r2SCAN run on CoIrAl2Cu2 (C2/m) (remark: doubtful: it includes the strain energy of another functional's geometry) finished: formation energy from the elements = -0.24 eV atom⁻¹